Compound  Space group  System  Theory  Remark  Result
gas-phase reaction YF3 + NH3 → YF2(NH2) + HF  -  -  r2SCAN-D4//PBE0-D3(BJ)  not checked against measurements  ΔH_rxn at 298 K 129.9 kJ mol⁻¹
Mo(110) with 3.6 Cl/nm² on the terrace  -  etch step *MoOCl2 + *Cl → MoOCl3(g) (the Mo is an adatom, and takes Cl from the terrace), lateral cell area of 1.12 nm²  r2SCAN+rVV10  the saddle may be that of another motion  Bader atomic charge of the reacting chlorine atom in the transition-state structure -0.64 e
hydroxylated monoclinic ZrO2 (-111) surface with a bridging OH density of 4.5 nm⁻²  -  reaction [C4H9S]* + Ru(tmm)(CO)3 → [C4H9S]Ru(tmm)(CO)2* + CO (Ru(tmm)(CO)3 = tricarbonyl(trimethylenemethane)ruthenium) at a full inhibitor layer of butanethiol (bound by BuSH + OH* → C4H9S* + H2O; 3.0 per nm²), 1.33 nm² supercell, gas pressure 10 Pa  transition-state theory on optB88-vdW//r2SCAN+rVV10  not checked against measurements; an unconfirmed saddle; with estimated vibrations  log10 of net reaction events per site per second at 150 °C, disregarding competing reactions -9.9; log10 of net reaction events per site per second at 250 °C, disregarding competing reactions -8.1; log10 of net reaction events per site per second at 350 °C, disregarding competing reactions -6.9
H/Si0.5Ge0.5(100)-(2×1) with two H per dimer, one on each atom  -  C atom (in C2H2F3O2; bonded to 3 F and C) of reacted CF3COOH (turned into C2H2F3O2 (with H from the slab, on Si)), surface concentration Γ = 0.82 nm⁻²  HSE06 ΔSCF on r2SCAN+rVV10 geometries  not checked against measurements; one random arrangement of the alloy; other products may be lower  C 1s CLS vs. the C site with 3 F and one C as bonded neighbors in gas-phase CF3COOH -2.12 eV
adsorbed SnCl4 on β-Si3N4(0001) with surface densities of 6.0 nm⁻² NH2 and 6.0 nm⁻² NH  -  molecular adsorption, coverage 0.67 nm⁻²  r2SCAN+rVV10  -  shortest Sn_ads–N_surf bond distance 2.15 Å; minimum H-bond length, surface N-H···Cl (H···acceptor distance) 2.49 Å; maximum change in Sn–Cl bond length upon adsorption 0.129 Å
C-type yttrium sesquioxide  -  missing O atom, charge +1, spin 1/2, about C1 symmetry, nucleus: O with 4 Y at 2.17 to 2.35 Å, 6.23 Å from the atom with the most spin  r2SCAN on HSE06 geometries  -  eQV_zz/h at the ¹⁷O nucleus -0.87 MHz; integrated spin magnetization in the atom's Voronoi volume 0.010 electrons
1T-HfS2  P-3m1  P on S's site  DD-RSH-CAM  this charge state isn't settled  shortest P–S bond length, q = +3 2.13 Å; displacement of P from the lattice site in charge state +3 1.70 Å; shortest P–Hf bond length, q = 0 2.58 Å; displacement of P from the lattice site in charge state 0 0.06 Å
Ruddlesden-Popper Ca3Zr2O7  -  (001) film at +2% biaxial strain, space group Cmc21, the ideal Ruddlesden-Popper cell's axes a ≤ b  PBEsol  not checked against measurements; the cell is polar, so this may be a frozen ferroelectric's response  P_ionic from formal oxidation states 16.1 μC cm⁻²